Computed values

PET-OMat, by classical dynamics run on FeCoMg2LiS5 [P1], temperature: 1200 finished: linear thermal expansivity α averaged over 300–1200 K in MD with a foundation potential = 8.5 ppm/K